DFT results

Within HSE06 hybrid DFT, Cs2Ca2PAs (P4mm) is found to have a volume of 36.2 Å³/atom.
Within PET-OMAD-S (machine-learned potential), Sr4Zn (I4/mmm) (+2.4% biaxial strain in the (100) plane) is found to have a volume of 43.6 Å³/atom.